First-principles data

## Cs2As3 in Fddd
HSE results
calculated lowest direct bandgap: 1.41 eV
calculated electronic band gap Eg with SOC included: 1.29 eV

## NaOH (sodium hydroxide) in P2_1/c
HSE results
calculated lowest direct bandgap: 5.78 eV